Computed values

## MnGaMoO₆ (space group P4₂nm)
r²SCAN+U results
calculated a_V (lowest direct gap): -2.27 eV
relative change in magnetic moment per unit volumetric strain, (dM/M)/(dV/V): 0.65
bulk modulus under hydrostatic loading: 232 GPa

## Y₃MgC₃ (space group Pmma)
r²SCAN+rVV10 results
ε″ (interband, 3 eV): 8.6
ε″ (interband, 5 eV): 5.2

## Rh₃AgIn₄ (space group R3̄m)
r2SCAN results
L*: 71
a* coordinate in CIELAB color space: 4
b* (CIELAB color): 7
CIELAB chroma: 8

## Rb2Se2 (space group P-62m)
r²SCAN+rVV10 results
splitting of the top two valence bands: 0.00 eV

## Cs₃Li₂F₆ (space group I4/mmm)
r2SCAN results
calculated band gap E_g of the nonmetallic spin channel: 6.67 eV

## YTe3 (space group Cmcm)
r²SCAN+rVV10 results
number of electrons in occupied 4d states per Y atom: 2.0
number of electrons in occupied 5s states per Te atom: 1.8
mean energy of the filled tellurium 5s states measured from the Fermi level: -11.16 eV
number of electrons in occupied 5p states per Te atom: 4.3
mean energy of the filled tellurium 5p states measured from the Fermi level: -2.79 eV

## Na₂PbPuCl₈ (space group P2/m)
r²SCAN+U results
E_form: -1.86 eV per atom

## Th₂PuP₃ (space group Immm)
r2SCAN results
worst-axis ρ_0λ: 42.4 ×10⁻¹⁶ Ω m²

## BaSn₂Te₃ (space group C2/c)
r2SCAN results
r2SCAN gap without SOC: 1.04 eV

## V₄Mo₃Pt (space group P4/mmm)
r2SCAN results
wavelength of the reflectance dip: 400 nm
reflectivity at the dip wavelength: 58 %

## Zr2AuAl (space group P4/mmm)
r2SCAN results
elastic stiffness constant C11: 138 GPa
elastic stiffness constant C12: 114 GPa
elastic stiffness constant C13: 104 GPa
elastic stiffness constant C33: 184 GPa
elastic stiffness constant C44: 88.2 GPa
elastic stiffness constant C66: 45.8 GPa

## Rb3Tb3TeS8 (space group R-3m)
HSE06 results
remark: 4f levels left out
calculated E_gap: 2.50 eV

## C₁₄H₁₁DyN₂O₁₁ (space group P1̄)
r²SCAN+rVV10 results
modulus of rigidity: 14.5 GPa
Young modulus: 37.3 GPa
Poisson ratio (ν): 0.29
ρ_calc: 2.41 g/cc
bulk modulus under hydrostatic loading: 23.3 GPa
universal anisotropy index (5G_V/G_R + K_V/K_R − 6): 3.1

## C₄H₄BaO₆ (space group P2₁2₁2₁)
r²SCAN+rVV10 results
formation energy relative to the convex hull: 127 meV per atom
E_coh: 5.24 eV per atom
ρ_calc: 3.12 g/cc

## TlAg(CO₃)₂ (space group R3̄)
r2SCAN results
volume: 12.3 Å3/atom

## Ca₈RhSn₂ (space group C2/m)
r2SCAN results
elastic stiffness constant C11: 47.8 GPa
elastic stiffness constant C12: 23.7 GPa
elastic stiffness constant C13: 17.3 GPa
elastic stiffness constant C22: 63.1 GPa
elastic stiffness constant C23: 22.0 GPa
elastic stiffness constant C33: 51.3 GPa